Simulation summary

Within r2SCAN, Ga substituting for Zn (7-fold site) in La2Zn6Ge3 in P-62m (1 in 18) is found to have a density of states within about 0.4 eV of the Fermi energy of 0.218 states/eV per atom.
Zr3NiO in Cmcm was studied in r2SCAN, where its density of states within about 0.4 eV of the Fermi energy equals 0.664 states/eV per atom.
Within LDA, a neutral vacancy on the La sublattice (V<sub>La</sub>) in orthorhombic CaLa<sub>2</sub>Cu<sub>4</sub>Si<sub>4</sub> in #71 (33-atom cell) is found to have a density of states within about 0.4 eV of the Fermi energy of 0.469 states/eV per atom.
Within MS-PBEl, Ga-site Sn (Sn<sub>Ga</sub>) in tetragonal NbRhCoGa in #119 (20% Sn) is found to have a density of states within about 0.4 eV of the Fermi energy of 0.608 states/eV per atom.
Within r2SCAN+SOC, a neutral Pd-on-Al antisite defect (Pd<sub>Al</sub>) (4-fold site) in orthorhombic ordered LaPd<sub>2</sub>In<sub>0.5</sub>Al<sub>1.5</sub> in #21 (30-atom cell) is found to have a density of states within about 0.4 eV of the Fermi energy of 0.621 states/eV per atom.
Within r2SCAN, P-site C (C<sub>P</sub>) (site 1 of 3) in trigonal Ta<sub>5</sub>NbAs<sub>3</sub>P<sub>3</sub> in #156 (1 in 9) is found to have a density of states within about 0.4 eV of the Fermi energy of 0.241 states/eV per atom.
Within r2SCAN+D3(BJ)-ATM, C-site N (N<sub>C</sub>) (4-fold site) in orthorhombic GeSi<sub>3</sub>C<sub>3</sub>Sn in #38 (1 in 12) is found to have a density of states within about 0.4 eV of the Fermi energy of 0.062 states/eV per atom.
A neutral V vacancy (site 2 of 5) in V12MnAl3 in Pmmm (32-atom cell) was studied in r2SCAN, where its density of states within about 0.4 eV of the Fermi energy equals 1.026 states/eV per atom.